{"compound": "NH₃ + O → NH₂ + OH reaction with all species adsorbed on Mo(110)", "method": "harmonic transition-state theory on RPBE//rev-vdW-DF2", "remark": "the barrier may be too low, as DFT didn't follow the whole path; a lower minimum lies just before the saddle", "log10 of the forward reaction rate per site in s⁻¹ at unit coverages and 200 °C": 2.0, "log10 of the forward reaction rate per site in s⁻¹ at unit coverages and 300 °C": 3.8, "log10 of the forward reaction rate per site in s⁻¹ at unit coverages and 400 °C": 5.0}
{"compound": "CC(O)CHC(C)O* fragmentation step giving CHC(C)O* + CCO* on an Rh(211) slab", "method": "harmonic transition-state theory on RPBE//rev-vdW-DF2", "log10 k_fwd (s⁻¹) at 200 °C": 4.3, "log10 k_fwd (s⁻¹) at 300 °C": 6.1, "log10 k_fwd (s⁻¹) at 400 °C": 7.3, "log10 of the reverse rate constant in s⁻¹ at 300 °C, per site at unit coverages": 1.0}
{"compound": "reaction Ru(tmm)(CO)3* → Ru(CH2C(CH)CH2)(CO)3* + H* on Ru(0001) precovered with 7.5 H per nm²", "system": "1.59 nm² cell, tmm: trimethylenemethane", "method": "harmonic transition-state theory on r²SCAN+rVV10//rev-vdW-DF2", "remark": "the same calculation in rev-vdW-DF2 missed its lab check on clean surfaces' barriers; an adsorbed state may be short-lived; may be too fast, as any rise to the separated fragments isn't counted", "log10 k_fwd (s⁻¹) at 200 °C": 11.3, "log10 k_fwd (s⁻¹) at 300 °C": 11.7, "log10 k_fwd (s⁻¹) at 400 °C": 11.9}
{"compound": "dissociation of adsorbed OH into H* and O* on Ir(111) at an O precoverage of 5.8 nm⁻²", "system": "surface cell area 1.03 nm²", "method": "harmonic transition-state theory on r²SCAN+rVV10//rev-vdW-DF2", "remark": "the same calculation in rev-vdW-DF2 missed its lab check on clean surfaces' barriers; the barrier may be too high, as the path starts above the reactants' lowest state", "log10 k_fwd (s⁻¹) at 200 °C": -1.8, "log10 k_fwd (s⁻¹) at 300 °C": 0.7, "log10 k_fwd (s⁻¹) at 400 °C": 2.4, "log10 of the reverse rate constant in s⁻¹ at 300 °C, per site at unit coverages": 1.4}
{"compound": "Mo(OH)Cl₄* dissociation to MoOCl₄* and H* on the Mo/N termination of β-Mo₂N(001)", "method": "harmonic transition-state theory on rev-vdW-DF2", "remark": "this method missed its lab check on barriers", "log10 k_fwd (s⁻¹) at 200 °C": 3.1, "log10 k_fwd (s⁻¹) at 300 °C": 4.8, "log10 k_fwd (s⁻¹) at 400 °C": 6.1, "log10 of the reverse rate constant in s⁻¹ at 300 °C, per site at unit coverages": -0.6}
{"compound": "reaction SiC* → C* + Si* on Si-terminated C54-TiSi2(111)", "method": "harmonic transition-state theory on RPBE//rev-vdW-DF2", "log10 k_fwd (s⁻¹) at 200 °C": -0.4, "log10 k_fwd (s⁻¹) at 300 °C": 2.0, "log10 k_fwd (s⁻¹) at 400 °C": 3.6}